Calculated properties

With DD-r2SCANH, we obtain for ZnAl₂GeN₄ (space group I4̄2m, #121) a calculated smallest direct gap of 4.797 eV.

With GW (G0W0 from HSE06), we obtain for Bi₆O₈S (space group R3̄, #148) a calculated smallest direct gap of 3.453 eV and a median energy of the optical transitions of 6.389 eV.